DFT results

At the SOGGA level, MgGeF6 (Fm-3m) shows a frequency of the lowest Γ-point optical mode (negative values denote imaginary frequencies) of -50.59 cm⁻¹, a mean clamped-ion dielectric constant of 1.935, a directionally averaged long-wavelength refractive index of 1.391 and a birefringence (ne − no) of 0.000.
According to PET-OMAD-S (machine-learned potential), ordered Cs0.6Li0.4Br (Imm2) has a K0 of 16 GPa.
At the r2SCAN level, WMoSiGe3 (Amm2) shows a λe-ph of 0.120 and a mean free path le of conduction electrons at 300 K of 27.35 nm.
At the PBEsol level, Ga4Bi3As (R3m) (remark: metallic, and in good metals electrons carry most of the heat; the lattice part leaves out scattering by electrons, so may be too high) shows a frequency of the lowest Γ-point optical mode (negative values denote imaginary frequencies) of 26.09 cm⁻¹, a κl,avg (300 K) of 5.858 W/mK, a κ_lat ⊥ c at 300 K of 6.328 W/mK, a phonon thermal conductivity along the c-axis at 300 K of 4.916 W/mK and a direction-averaged lattice contribution to the thermal conductivity at 300 K with every element isotopically pure of 5.886 W/mK.
According to HSE06, Cs3RbTlBr5 (P1) has a K0 of 11 GPa.
According to r2SCAN, SrPtP2 (P2/m) has a DOS near EF (about ±0.2 eV) of 0.085 states/eV per atom, a polycrystalline shear modulus in the Voigt-Reuss-Hill approximation of 40.98 GPa, a Hill Young's modulus EH of 104.8 GPa, a VRH Poisson's ratio of 0.279, a longitudinal acoustic velocity (polycrystalline average) of 4.503 km/s and a speed of sound (shear waves, polycrystal) of 2.494 km/s.
At the OFR2 level, TiAg2 (Cmcm) (remark: not the ground state; doubtful: it includes the strain energy of another functional's geometry) shows an enthalpy of formation of 0.01 eV/atom.
At the PET-OMat-S (machine-learned potential) level, ordered In0.125Ga0.5Al0.375P (R3m) shows an enthalpy of formation of -0.46 eV/atom.
At the r2SCAN level, Sn2TaNbO7 (Cm) (+1% uniaxial strain along [001]) (remark: doubtful: two programs disagree under PBEsol) shows a longest Sn bond length in the first coordination shell of 2.613 Å.
According to HISS, LaCuGa3 (Fmm2) has a DOS near EF (about ±0.4 eV) of 0.251 states/eV per atom.
At the PBEsol level, Cs2Na2STe (P4mm) shows a static k value of 9.8.
According to PET-MAD-S 1.6+D3(BJ) (machine-learned potential), Sc2CF2 (R-3m) (biaxially strained by +0.75% in the (0001) plane) (remark: without LO-TO splitting) has a highest phonon wavenumber at q = 0 (without LO–TO splitting) of 674 cm⁻¹.
At the r2SCAN level, ordered Cs0.5Rb0.5CdP (P4mm) (biaxially strained by -0.8% in the (001) plane) (remark: without LO-TO splitting) shows a highest phonon wavenumber at q = 0 (without LO–TO splitting) of 250 cm⁻¹.
According to r2SCAN, FrGe2F5 (I4/mmm) has an average electron effective mass of 2.68 mₑ.
According to DD-r2SCANH, Mg4Se3O (Pm-3m) has a computed VBM–CBM gap of 3.09 eV.
According to optB88-vdW, Nb4Rh4Sn3Sb (P-43m) (-0.5% biaxial strain in the (111) plane) has a computed VBM–CBM gap of 0.00 eV.
According to r2SCAN, Li2TlGaSe4 (I-4) (remark: without LO-TO splitting) has a highest phonon wavenumber at q = 0 (without LO–TO splitting) of 359 cm⁻¹.
At the LDA level, Mg2Sc2N2SO (I4/mmm) shows a computed VBM–CBM gap of 0.80 eV.
At the PBEsol level, Sr2Al3Ge (P-6m2) shows a volume per atom of 26.1 A^3/atom.
At the r2SCAN level, Hf4PtZn (Cmmm) shows a computed VBM–CBM gap of 0.00 eV.
According to PBEsol, TiSi3C4 (P3m1) (remark: without LO-TO splitting) has a highest phonon wavenumber at q = 0 (without LO–TO splitting) of 856 cm⁻¹.
According to PET-MAD-S 1.6 (machine-learned potential), Ti2VPd (P42/mmc) (remark: without LO-TO splitting) has a highest phonon wavenumber at q = 0 (without LO–TO splitting) of 326 cm⁻¹.
According to HSE12s, AlB2-type ScB2 (biaxially strained by +0.8% in the (0001) plane) (remark: without LO-TO splitting) has a highest phonon wavenumber at q = 0 (without LO–TO splitting) of 816 cm⁻¹.
At the HSE06 level, ordered Mg0.4Cd0.6S0.8Se0.2 (Imm2) shows a computed VBM–CBM gap of 2.65 eV.
At the rVV10 level, CrGa2Te4 (P-3m1) shows an enthalpy of formation of -0.21 eV/atom.
According to HSEsol+SOC, YZrIr2Al (I-4m2) has a computed VBM–CBM gap of 0.00 eV.
According to r2SCAN+SOC, CdPbSSe (R3m) has an average electron effective mass of 0.60 mₑ.
At the r2SCAN level, BiSbIn2O6 (R3) shows an enthalpy of formation of -1.53 eV/atom.
At the CAM-B3LYP level, LiSr2NS (P4/mmm) shows a computed Eg^dir of 4.279 eV and an optical transition energy (median) of 9.725 eV.
According to PBEsol, BaPb3Te4 (Cmmm) has a volume per atom of 35.6 A^3/atom.
According to MACE-MPA-0 (machine-learned potential), K2AgNbO4 (I-4) has a volume per atom of 20.5 A^3/atom.
According to N12, TiV2Ru (F-43m) (P = 9 GPa) has a volume per atom of 13.0 A^3/atom.